Calculated properties

formula & space group & theory & remark & result \\
\hline
Fr$_2$SeS$_2$ & Cmc2$_1$, no. 36 & rMS-RPBEl & - & harmonic mean of the directional hole effective masses 5.181 m_0; mixing energy relative to Fr$_2$Se$_3$ and Fr$_2$S$_3$ in the Cmc21 structure 4.699 meV atom⁻¹ \\
Ag$_2$InAlSeS$_3$ & P1, no. 1 & TASK & - & harmonic mean of the directional hole effective masses 0.848 m_0 \\
Pb$_6$S$_2$Te$_3$Se & Amm2, no. 38 & TPSS & - & harmonic mean of the directional hole effective masses 0.154 m_0 \\
Li$_2$AgBiCl$_6$ & R3, no. 146 & r2SCAN meta-GGA & - & harmonic mean of the directional hole effective masses 2.497 m_0 \\
GeSiS$_2$Se$_2$ & C2, no. 5 & r2SCAN meta-GGA & - & harmonic mean of the directional hole effective masses 1.205 m_0; VRH shear modulus G 16.89 GPa; Young's modulus (Voigt–Reuss–Hill average) 41.23 GPa; Poisson's ratio from the Hill-averaged bulk and shear moduli 0.221; v$_L$ (polycrystal) 3.651 km s⁻¹ \\
GdGa$_3$O$_6$ & C2/m, no. 12 & r2SCAN meta-GGA & doubtful & harmonic mean of the directional hole effective masses 1.700 m_0 \\
SrPbSO6 & P312 & DFT (PBEsol) & doubtful & harmonic mean of the directional hole effective masses 4.332 m_0 \\
MgZn$_2$Ga$_2$O$_6$ & R3m, no. 160 & PBEsol+U & - & harmonic mean of the directional hole effective masses 1.932 m_0 \\